Simulation summary

At the r2SCAN level, Sc2P3N7 (P-421m) shows a max. polar LO freq. of 1186 cm^-1. At the r2SCAN level, YCuO₃ (#57) shows a max. polar LO freq. of 711 cm^-1. At the r2SCAN and r2SCAN+rVV10 level, CaAg₂SnSe₄ (#23) shows a max. polar LO freq. of 253 cm^-1. According to r2SCAN, BiMgO₃ (#146) has a max. polar LO freq. of 612 cm^-1. At the r2SCAN level, K₂BeF₄ (#62) shows a max. polar LO freq. of 907 cm^-1. At the r2SCAN and r2SCAN+rVV10 level, Y2Te2S (Ibam) shows a max. polar LO freq. of 347 cm^-1. According to r2SCAN+U and HSE06, MgV4O10 (Amm2) has a max. polar LO freq. of 1121 cm^-1. According to r2SCAN, Lu(CH3ON)2(HCO2)3 (C2) has a max. polar LO freq. of 3555 cm^-1. At the r2SCAN level, Sn3BrF5 (P21/c) shows a max. polar LO freq. of 477 cm^-1. At the r2SCAN+U and HSE06 level, Sr₂Mn₃O₈ (#12) shows a max. polar LO freq. of 718 cm^-1. At the r2SCAN level, Ca₂In₂O₅ (#62) shows a max. polar LO freq. of 646 cm^-1. According to r2SCAN, orthorhombic SrSnO₃ (#62) has a max. polar LO freq. of 729 cm^-1. At the r2SCAN and r2SCAN+rVV10 level, Ba₃BPS₇ (#62) shows a max. polar LO freq. of 870 cm^-1. According to r2SCAN, La₃AuSiS₇ (#173) has a max. polar LO freq. of 554 cm^-1. At the r2SCAN+U and HSE06 level, SrMn₂CrF₈ (#65) shows a max. polar LO freq. of 529 cm^-1. According to r2SCAN and r2SCAN+rVV10, Rb2(N3)I (P4/mbm) has a max. polar LO freq. of 2129 cm^-1.